Computed values

| Formula | System | Method | Remark | Segregation energy, atomic layer 9 → atomic layer 3 (negative values favor segregation) [eV] | E_seg from atomic layer 9 to atomic layer 5 (negative if favourable) [eV] | Segregation energy from the ninth to the seventh atomic layer (negative if favourable) [eV] |
|---|---|---|---|---|---|---|
| clean GaAs(001)-c(4×4)β, strained by −3.0% in its plane | neutral Zn atom on Ga's site, 1.20 nm² cell | RPBE//r2SCAN+rVV10 | r2SCAN+rVV10 missed its lab check | 0.06 | -0.01 | -0.02 |